crystal	case	method	remark	shortest bond from adsorbate H to surface Rh [Å]	H-H bond length within the adsorbate [Å]
H2 adsorbed on the MeCp-precovered Rh(211) surface (2.2 MeCp/nm²)	1.78 nm² cell	rev-vdW-DF2	an adsorbed state may be short-lived; it may split as it lands	1.70	0.91